DFT results

Task: estimate the r²SCAN + T-matrix and Boltzmann transport result for the Se(O) defect in monoclinic Ga₂O₃ (threefold (two octahedral Ga neighbors) O site, charge +2, Se relaxed off the site, no free-carrier scattering, 1e20 defects/cm³) (remark: this method missed its lab check on dopants that give free carriers).
Answer: mean phonon-defect scattering rate τ⁻¹ at 1.5 THz from the mass perturbation VM alone 0.39 ns⁻¹, mean phonon-defect scattering rate τ⁻¹ at 2 THz from the mass perturbation VM alone 1.7 ns⁻¹, mean phonon-defect scattering rate τ⁻¹ at 3 THz from the mass perturbation VM alone 21 ns⁻¹, mean phonon-defect scattering rate τ⁻¹ at 4 THz from the mass perturbation VM alone 27 ns⁻¹ and mean phonon-defect scattering rate τ⁻¹ at 6 THz from the mass perturbation VM alone 26 ns⁻¹

Task: estimate the HSE06 (partly with r²SCAN force constants) + T-matrix and Boltzmann transport result for the I(Ge) defect in Ge-I (charge +1, no free-carrier scattering, 1e20 defects/cm³) (remark: the same calculation in r2SCAN missed its lab check on dopants that give free carriers; rough, as its electronic state depends on the k-points; the force constants are rough).
Answer: mean phonon-defect scattering rate τ⁻¹ at 0.5 THz from the mass perturbation VM alone 0.0060 ns⁻¹, mean phonon-defect scattering rate τ⁻¹ at 1 THz from the mass perturbation VM alone 0.12 ns⁻¹, mean phonon-defect scattering rate τ⁻¹ at 1.5 THz from the mass perturbation VM alone 1.1 ns⁻¹, mean phonon-defect scattering rate τ⁻¹ at 2 THz from the mass perturbation VM alone 12 ns⁻¹, mean phonon-defect scattering rate τ⁻¹ at 3 THz from the mass perturbation VM alone 10 ns⁻¹ and mean phonon-defect scattering rate τ⁻¹ at 4 THz from the mass perturbation VM alone 4.2 ns⁻¹

Task: estimate the r²SCAN + T-matrix and Boltzmann transport result for the Cr(Zn) defect in wurtzite ZnO (#186) (charge +2, 2 unpaired electrons, no free-carrier scattering, 1e20 defects/cm³) (remark: this method missed its lab check on dopants that give free carriers; leaves out scattering by the defect's spin or reorientation).
Answer: mean phonon-defect scattering rate τ⁻¹ at 1.5 THz from the mass perturbation VM alone 0.039 ns⁻¹, mean phonon-defect scattering rate τ⁻¹ at 2 THz from the mass perturbation VM alone 0.14 ns⁻¹, mean phonon-defect scattering rate τ⁻¹ at 3 THz from the mass perturbation VM alone 1.8 ns⁻¹ and mean phonon-defect scattering rate τ⁻¹ at 4 THz from the mass perturbation VM alone 3.7 ns⁻¹

Q: What does HSE06 (partly with r²SCAN force constants) + T-matrix and Boltzmann transport give for Cr on Al's site in zinc-blende AlAs (F-43m) (charge -1, 4 unpaired electrons, no free-carrier scattering, 1e20 defects/cm³) (remark: the same calculation in r2SCAN missed its lab check on dopants that give free carriers; leaves out scattering by the defect's spin or reorientation; from a small supercell, whose images affect the defect strongly; the force constants are rough)?
A: The mean phonon-defect scattering rate τ⁻¹ at 0.5 THz from the mass perturbation VM alone is 0.0018 ns⁻¹, the mean phonon-defect scattering rate τ⁻¹ at 1 THz from the mass perturbation VM alone is 0.034 ns⁻¹, the mean phonon-defect scattering rate τ⁻¹ at 1.5 THz from the mass perturbation VM alone is 0.23 ns⁻¹, the mean phonon-defect scattering rate τ⁻¹ at 2 THz from the mass perturbation VM alone is 1.3 ns⁻¹, the mean phonon-defect scattering rate τ⁻¹ at 3 THz from the mass perturbation VM alone is 10 ns⁻¹ and the mean phonon-defect scattering rate τ⁻¹ at 4 THz from the mass perturbation VM alone is 6.2 ns⁻¹.

Task: estimate the PBEsol (partly with r²SCAN force constants) + T-matrix and Boltzmann transport result for the Al(C) defect in 4H-SiC (#186) (4H polytype, hexagonal (h) C site, charge +4, 1 unpaired electron, Al relaxed off the site, like an interstitial beside a vacancy, no free-carrier scattering, 1e20 defects/cm³) (remark: the same calculation in r2SCAN missed its lab check on dopants that give free carriers; leaves out scattering by the defect's spin or reorientation; rough, as its electronic state depends on the k-points; sensitive to a small gap between the defect's levels).
Answer: mean phonon-defect scattering rate τ⁻¹ at 2 THz from the mass perturbation VM alone 0.024 ns⁻¹, mean phonon-defect scattering rate τ⁻¹ at 3 THz from the mass perturbation VM alone 0.13 ns⁻¹, mean phonon-defect scattering rate τ⁻¹ at 4 THz from the mass perturbation VM alone 0.45 ns⁻¹, mean phonon-defect scattering rate τ⁻¹ at 6 THz from the mass perturbation VM alone 3.3 ns⁻¹, mean phonon-defect scattering rate τ⁻¹ at 8 THz from the mass perturbation VM alone 18 ns⁻¹ and mean phonon-defect scattering rate τ⁻¹ at 12 THz from the mass perturbation VM alone 9.8 ns⁻¹

Task: estimate the r²SCAN + T-matrix and Boltzmann transport result for Ag on In's site in ZnInGaO4 (R3m) (ordered model, neutral, 2 unpaired electrons, 1e20 defects/cm³) (remark: this method missed its lab check; leaves out scattering by the defect's spin or reorientation; the change in the bonds probably reaches beyond the atoms calculated; the real, disordered material conducts heat much less well).
Answer: mean phonon-defect scattering rate τ⁻¹ at 0.5 THz from the mass perturbation VM alone 5.9e-05 ns⁻¹, mean phonon-defect scattering rate τ⁻¹ at 1 THz from the mass perturbation VM alone 0.00095 ns⁻¹, mean phonon-defect scattering rate τ⁻¹ at 1.5 THz from the mass perturbation VM alone 0.0053 ns⁻¹, mean phonon-defect scattering rate τ⁻¹ at 2 THz from the mass perturbation VM alone 0.016 ns⁻¹, mean phonon-defect scattering rate τ⁻¹ at 3 THz from the mass perturbation VM alone 2.1 ns⁻¹ and mean phonon-defect scattering rate τ⁻¹ at 4 THz from the mass perturbation VM alone 0.43 ns⁻¹

Task: estimate the PBEsol (partly with r²SCAN force constants) + T-matrix and Boltzmann transport result for the K(Si) defect in β-Si₃N₄ (charge -3, K relaxed off the site, like an interstitial beside a vacancy, no free-carrier scattering, 1e20 defects/cm³) (remark: the same calculation in r2SCAN missed its lab check on dopants that give free carriers; this method makes the pure crystal's conductivity far too high; rough, as a distortion around the defect is nearly unstable).
Answer: mean phonon-defect scattering rate τ⁻¹ at 2 THz from the mass perturbation VM alone 0.025 ns⁻¹, mean phonon-defect scattering rate τ⁻¹ at 3 THz from the mass perturbation VM alone 0.16 ns⁻¹, mean phonon-defect scattering rate τ⁻¹ at 4 THz from the mass perturbation VM alone 0.42 ns⁻¹, mean phonon-defect scattering rate τ⁻¹ at 6 THz from the mass perturbation VM alone 3.7 ns⁻¹, mean phonon-defect scattering rate τ⁻¹ at 8 THz from the mass perturbation VM alone 8.5 ns⁻¹ and mean phonon-defect scattering rate τ⁻¹ at 12 THz from the mass perturbation VM alone 9.9 ns⁻¹

Q: What does PBEsol (partly with r²SCAN force constants) + T-matrix and Boltzmann transport give for the Pb(In) defect in c-In₂O₃ (C2-symmetric In site, charge +1, no free-carrier scattering, 1e20 defects/cm³) (remark: the same calculation in r2SCAN missed its lab check on dopants that give free carriers)?
A: The mean phonon-defect scattering rate τ⁻¹ at 0.5 THz from the mass perturbation VM alone is 0.011 ns⁻¹, the mean phonon-defect scattering rate τ⁻¹ at 1 THz from the mass perturbation VM alone is 0.21 ns⁻¹, the mean phonon-defect scattering rate τ⁻¹ at 1.5 THz from the mass perturbation VM alone is 1.4 ns⁻¹, the mean phonon-defect scattering rate τ⁻¹ at 2 THz from the mass perturbation VM alone is 7.4 ns⁻¹, the mean phonon-defect scattering rate τ⁻¹ at 3 THz from the mass perturbation VM alone is 35 ns⁻¹ and the mean phonon-defect scattering rate τ⁻¹ at 4 THz from the mass perturbation VM alone is 30 ns⁻¹.

Task: estimate the PBEsol (partly with r²SCAN force constants) + T-matrix and Boltzmann transport result for the S(O) defect in rutile SnO₂ (neutral, 1e20 defects/cm³) (remark: the same calculation in r2SCAN missed its lab check).
Answer: mean phonon-defect scattering rate τ⁻¹ at 1.5 THz from the mass perturbation VM alone 0.016 ns⁻¹, mean phonon-defect scattering rate τ⁻¹ at 2 THz from the mass perturbation VM alone 0.051 ns⁻¹, mean phonon-defect scattering rate τ⁻¹ at 3 THz from the mass perturbation VM alone 0.57 ns⁻¹, mean phonon-defect scattering rate τ⁻¹ at 4 THz from the mass perturbation VM alone 7.8 ns⁻¹, mean phonon-defect scattering rate τ⁻¹ at 6 THz from the mass perturbation VM alone 18 ns⁻¹ and mean phonon-defect scattering rate τ⁻¹ at 8 THz from the mass perturbation VM alone 7.0 ns⁻¹

Q: What does PBEsol (partly with r²SCAN force constants) + T-matrix and Boltzmann transport give for Ba on C's site in C (Fd-3m) (charge -2, no free-carrier scattering, 1e20 defects/cm³) (remark: the same calculation in r2SCAN missed its lab check on dopants that give free carriers; from a small supercell, whose images affect the defect strongly)?
A: The mean phonon-defect scattering rate τ⁻¹ at 4 THz from the mass perturbation VM alone is 11 ns⁻¹, the mean phonon-defect scattering rate τ⁻¹ at 6 THz from the mass perturbation VM alone is 340 ns⁻¹, the mean phonon-defect scattering rate τ⁻¹ at 8 THz from the mass perturbation VM alone is 530 ns⁻¹, the mean phonon-defect scattering rate τ⁻¹ at 12 THz from the mass perturbation VM alone is 86 ns⁻¹, the mean phonon-defect scattering rate τ⁻¹ at 16 THz from the mass perturbation VM alone is 57 ns⁻¹ and the mean phonon-defect scattering rate τ⁻¹ at 24 THz from the mass perturbation VM alone is 80 ns⁻¹.

Task: estimate the PBEsol (partly with r²SCAN force constants) + T-matrix and Boltzmann transport result for Na on Ga's site in zinc-blende GaSb (F-43m) (charge -2, Na relaxed off the site, like an interstitial beside a vacancy, no free-carrier scattering, 1e20 defects/cm³) (remark: the same calculation in r2SCAN missed its lab check on dopants that give free carriers; from a small supercell, whose images affect the defect strongly; the host's gap nearly or wholly closes in this functional).
Answer: mean phonon-defect scattering rate τ⁻¹ at 0.5 THz from the mass perturbation VM alone 0.010 ns⁻¹, mean phonon-defect scattering rate τ⁻¹ at 1 THz from the mass perturbation VM alone 0.23 ns⁻¹, mean phonon-defect scattering rate τ⁻¹ at 1.5 THz from the mass perturbation VM alone 3.7 ns⁻¹, mean phonon-defect scattering rate τ⁻¹ at 2 THz from the mass perturbation VM alone 10 ns⁻¹ and mean phonon-defect scattering rate τ⁻¹ at 3 THz from the mass perturbation VM alone 1.6 ns⁻¹

Task: estimate the r²SCAN + T-matrix and Boltzmann transport result for the Re(Mg) defect in MgO (#225) (charge +2, 3 unpaired electrons, no free-carrier scattering, 1e20 defects/cm³) (remark: this method missed its lab check on dopants that give free carriers; leaves out scattering by the defect's spin or reorientation).
Answer: mean phonon-defect scattering rate τ⁻¹ at 2 THz from the mass perturbation VM alone 9.9 ns⁻¹, mean phonon-defect scattering rate τ⁻¹ at 3 THz from the mass perturbation VM alone 420 ns⁻¹, mean phonon-defect scattering rate τ⁻¹ at 4 THz from the mass perturbation VM alone 200 ns⁻¹, mean phonon-defect scattering rate τ⁻¹ at 6 THz from the mass perturbation VM alone 47 ns⁻¹, mean phonon-defect scattering rate τ⁻¹ at 8 THz from the mass perturbation VM alone 27 ns⁻¹ and mean phonon-defect scattering rate τ⁻¹ at 12 THz from the mass perturbation VM alone 22 ns⁻¹